formula; case; functional; lowest Wiberg bond order from Ti to the ligand's phosphoryl O; highest Wiberg bond order from Ti to the ligand's phosphoryl O; Ti–O(oxo) WBI; lowest Ti–OH2 Wiberg bond index; largest Ti–O(water) Wiberg bond index
[TiO(H2PO4)2(H2O)3]⁰(aq); "distorted octahedral, singlet, ligand bound by 2 phosphoryl O, protonated at phosphoryl O ×4; ligand, in any protonation state: phosphate"; ωB97M-V/SMD//B3LYP-D4 with no outer waters; 0.53; 0.58; 1.98; 0.15; 0.36